Calculated properties

The (101) facet of Sc2GaP (#63) was studied in r2SCAN+rVV10, where its work function Φ equals 4.02 eV. The (100) facet of MnFe6Ga3 (#11) was studied in DFT (r2SCAN), where its work function Φ equals 4.47 eV. Within DFT (r2SCAN), the (041) facet of Hf2CuSi4 (#63) is found to have a work function Φ of 4.88 eV. Within DFT (r2SCAN), the (312) facet of V6AlGe (#123) is found to have a work function Φ of 4.13 eV. The (10-10) surface of Hf5Ge3 (P63/mcm) was studied in DFT (r2SCAN), where its work function Φ equals 4.39 eV. The (011) surface of HfTi2N2 (Immm) was studied in DFT (r2SCAN), where its work function Φ equals 3.67 eV. Within r2SCAN+U, the (100) surface of CuGa5O8 (F-43m) is found to have a work function Φ of 4.28 eV. The (10-12) surface of LuTiB4 (P6/mmm) was studied in DFT (r2SCAN), where its work function Φ equals 3.83 eV. The (130) facet of LaPtAu2 (#15) was studied in DFT (r2SCAN), where its work function Φ equals 4.08 eV. Within DFT (r2SCAN), the (10-1) facet of Sc6Se5S (#12) is found to have a work function Φ of 2.94 eV. Within DFT (PBEsol), the (103) facet of Pd3Pt2 (#139) is found to have a work function Φ of 5.31 eV. The (11-20) surface of Ni6ZnSb (P-6m2) was studied in DFT (r2SCAN), where its work function Φ equals 4.30 eV.